First-principles data

We ran r²SCAN on TaRu2Cu (Fm-3m) (on the lattice of TaRu2Al) and found that its mean distance to the nearest neighbour is 2.661 Å and its mean distance from the Cu site to its 8 nearest neighbours is 2.661 Å.

We ran r²SCAN on In2PdRh (Fm-3m) (lattice parameters set to PdNiIn2 values) and found that its mean distance to the nearest neighbour is 2.770 Å and its mean distance from the Rh site to its 8 nearest neighbours is 2.770 Å.

When Ag3NbS3Se (R3m) (on the lattice of Ag3VS3Se) is calculated with r²SCAN, the mean distance to the nearest neighbour is 2.418 Å and the mean distance from the Nb site to its 4 nearest neighbours is 2.376 Å.

We ran r²SCAN on Mg2Pd2Sc (P-3m1) (lattice parameters set to ScPd2In2 values) and found that its mean distance to the nearest neighbour is 2.741 Å and its mean distance from the Mg site to its 11 nearest neighbours is 3.022 Å.

We ran GGA-PBEsol on Sr2AlTaO6 (R-3) (on the lattice of Ca2AlTaO6) and found that its mean distance to the nearest neighbour is 2.015 Å and its mean distance from the Sr site to its 3 nearest neighbours is 2.568 Å.

We ran HSE on CdZn4SeTe4 (R3m) (+2.4% biaxial strain in the (10-10) plane, other dimensions held) and found that its mean distance to the nearest neighbour is 2.657 Å, its shortest distance from Se to its first shell of neighbours is 2.511 Å and its longest distance from Se to its first shell of neighbours is 2.655 Å.

When C4Si2Ti3V3 (P3m1) (lattice parameters set to Ti3Ta3C4Si2 values) is calculated with r²SCAN, the mean distance to the nearest neighbour is 2.223 Å and the mean distance from the V site to its first shell of neighbours is 2.155 Å.

When zinc-blende ZnS (F-43m) (+2% (110) biaxial strain, out-of-plane dimension fixed) is calculated with r²SCAN, the mean distance to the nearest neighbour is 2.358 Å, the shortest distance from S to its first shell of neighbours is 2.358 Å and the longest distance from S to its first shell of neighbours is 2.370 Å.

We ran r²SCAN on Cd2S4TeZn3 (R3m) (lattice parameters set to Mg2Zn3S4Te values) and found that its mean distance to the nearest neighbour is 2.389 Å and its mean distance from the Cd site to its first shell of neighbours is 2.580 Å.

We ran r²SCAN on AsBaFe2P (I4mm) (+1.5% strain along the [100] axis, no transverse cell relaxation) and found that its mean distance to the nearest neighbour is 2.449 Å, its shortest distance from As to its first shell of neighbours is 2.302 Å and its longest distance from As to its first shell of neighbours is 2.314 Å.

When HfPbO4 (Pmmm) (on the lattice of HfSnO4) is calculated with r²SCAN, the mean distance to the nearest neighbour is 2.056 Å and the mean distance from the Pb site to its 6 nearest neighbours is 2.095 Å.

When BaAu2SiTe3Se (Cm) (on the lattice of BaAg2SiTe3Se) is calculated with GGA-PBEsol, the mean distance to the nearest neighbour is 2.605 Å and the mean distance from the Au site to its 4 nearest neighbours is 2.815 Å.

When B3As2Sb (Imm2) (+2.4% biaxial strain in the (010) plane, other dimensions held) is calculated with r²SCAN, the mean distance to the nearest neighbour is 2.124 Å, the shortest distance from B to its first shell of neighbours is 2.092 Å and the longest distance from B to its first shell of neighbours is 2.295 Å.

We ran r²SCAN on As4Ga2InSb (Pmm2) (lattice parameters set to InGa2AlAs4 values) and found that its mean distance to the nearest neighbour is 2.467 Å and its mean distance from the Sb site to its 4 nearest neighbours is 2.695 Å.

We ran r²SCAN on Ba2CoGa (R3m) (lattice parameters set to Ba2PtGa values) and found that its mean distance to the nearest neighbour is 2.970 Å and its mean distance from the Co site to its 3 nearest neighbours is 2.608 Å.

When AlCuNi2 (I4/mmm) (+1% (001) biaxial strain, out-of-plane dimension fixed) is calculated with r²SCAN, the mean distance to the nearest neighbour is 2.482 Å, the shortest distance from Al to its first shell of neighbours is 2.482 Å and the longest distance from Al to its first shell of neighbours is 2.666 Å.